With r²SCAN+U, we obtain for manganese monofluoride (space group R-3m) an energy above competing phases of 369 meV/atom.
With r²SCAN+rVV10, we obtain for hexagonal Rb3Bi (space group P63/mmc) a volume of 50 Å³ per atom.
Calculations on L21 Mn2TiSi with DFT-r2SCAN yield a density of 6.49 g/cm³, an energy above competing phases of 90 meV/atom, a cohesive energy of 4.36 eV/atom and a states at Fermi level of 0.64 per eV per atom.
Calculations on potassium dodecahydro-closo-dodecaborate (space group Fm-3) with DFT-r2SCAN yield a theoretical least direct gap of 6.28 eV.
With DFT-HSE06, we obtain for NaTl2AlF6 (space group Fm-3m) a theoretical least direct gap of 5.63 eV.
With r²SCAN+U, we obtain for ZnFeO2 (space group P-4m2) a largest atomic moment of 3.30 μB, a magnetisation of 0.00 T and a lead of parallel spins over the best other order of -96 meV per magnetic atom.
Calculations on PKU-5 (Al4B6O15) with r²SCAN0 yield an energy of formation of -2.9 eV per atom.
Calculations on PbBeO3 (space group C2/m) with DFT-r2SCAN yield a shear modulus of 62.5 GPa and a Young's modulus of 163 GPa.
With PBE+U, we obtain for ScCrVO7 (space group R3) an energy of formation of -2.5 eV per atom.
With PBEsol+DMFT at 600 K, paramagnetic, we obtain for Mg2NiO2(BO3) (space group Pbam) (double counting: following, kelvin: 600) a gap of the paramagnet by DMFT of 0.0 eV, a paramagnet's largest lasting local moment along one axis by DMFT of 1.0 μB and a largest instantaneous local moment along one axis by DMFT of 1.36 μB.
Calculations on the (201) surface of LaMgAl (space group Pnma) with DFT-r2SCAN yield a surface energy of 1.0 J/m².
With G0W0@r²SCAN, we obtain for Na5ReO6 (space group C2/m) a least direct gap by G0W0 from r2SCAN of 4.56 eV and an excess of the least direct gap over the band gap by G0W0 from r2SCAN of 0.00 eV.
With DFT-r2SCAN, we obtain for Ni7Rh4H4 (space group I4/mmm) an energy of formation of 0.0 eV per atom.
With r²SCAN+rVV10, we obtain for Bi3O4Br (space group P4/mmm) an energy of formation of -1.4 eV per atom.
With r²SCAN+rVV10, we obtain for TaNb2S6 (space group P-31m) a volume of 19 Å³ per atom.
With DFT-r2SCAN, we obtain for Y4MgO4Se3 (space group R-3m) a theoretical band gap of 2.6 eV.